Calculated properties

According to r²SCAN shifted to the HSE06 gap, Sc₃CrS₆ (R-3) has an ordinary refractive index at 589 nm of 3.40 and a refractive index n in the crystallographic c direction at λ = 589 nm of 3.62. According to r²SCAN shifted to the HSE06 gap, Tm(SO4)(OH) (P21/c) has a refractive index n along [010] at λ = 589 nm of 1.71, an index of refraction at 589 nm along a principal axis tilted 61° from a of 1.71 and a refractive index (589 nm, 19° from c) of 1.72.